Computed values

transition-state theory on r2SCAN+rVV10 gives the reaction [C4H9S]* + MoCl5 → Cl* + [C4H9S]MoCl4 at a full inhibitor layer of butanethiol (bound by BuSH → C4H9S* + ½ H2; 5.9 per nm²) on bare copper(100) (supercell area 1.01 nm², p_gas = 10 Pa) (remark: not checked against measurements; a lower path may exist; an inhibitor lifts off the surface, over an unknown barrier; each molecule is taken to wait as the bound ion; from a constrained structure, not a true saddle; includes a rearrangement of the surface; other bonds change too; the adsorbed precursor is ionized, so this holds only at about one per cell; the top may be a constrained point on the way into the layer; with estimated vibrations) an Arrhenius parameter Ea for the rate constant from the adsorbed state at 400 °C of 1.37 eV, a base-10 logarithm of the Arrhenius A factor for reaction from the adsorbed precursor state in s⁻¹ at 400 °C of 12.2 and a log10 k_fwd (k_fwd in s⁻¹, adsorbed reactant) at 400 °C of 1.9.
HSE06-D3(BJ)//r2SCAN+rVV10 gives the reaction Ru(EtCp)(C7H8)* + H2 → RuH(C7H8)* + EtCpH on wurtzite CoO(0001) with 5.7 bridging OH per nm² (a model of cobalt's native oxide), carrying the product of Ru(EtCp)2 → C14H17Ru* + H* (by C-H scission, and then H2O leaves to the gas, taking the surface's OH with it) (surface cell area 1.40 nm²) (remark: not checked against measurements; other bonds change too; the precursor's own reaction is doubtful) an E(separated products) − E(separated reactants) of 2.60 eV and a by-product desorption energy of 1.18 eV.
transition-state theory on r2SCAN+rVV10 predicts that the reaction HfCp(NMe2)3 → Hf(C5H5)(NMe2)2* + NMe2* (HfCp(NMe2)3 = (cyclopentadienyl)tris(dimethylamido)hafnium) on amorphous HfO2 with no terminating surface groups (supercell area 1.19 nm², p_gas = 10 Pa) (remark: this method missed its lab check on sticking probabilities; one patch of a glass that a learned potential made) has a base-10 logarithm of the reverse rate coefficient in s⁻¹ at 250 °C of -0.2 and a log10 of the reaction probability at 250 °C of 0.0.
transition-state theory on optB88-vdW//r2SCAN+rVV10 predicts that Mo(CO)6 adsorbed on a full inhibitor layer of hexafluoroacetylacetone (enol) (bound by Hhfac → C5HO2F6* + ½ H2; 2.8 per nm²) on clean (100)-oriented TiN surface (surface cell area 1.78 nm²) (remark: not checked against measurements; its electronic state is in doubt; with estimated vibrations) has a log10(k_des/s⁻¹) for molecular desorption at 150 °C of 11.3, a log10(k_des/s⁻¹) for molecular desorption at 250 °C of 12.3 and a log10(k_des/s⁻¹) for molecular desorption at 350 °C of 13.0.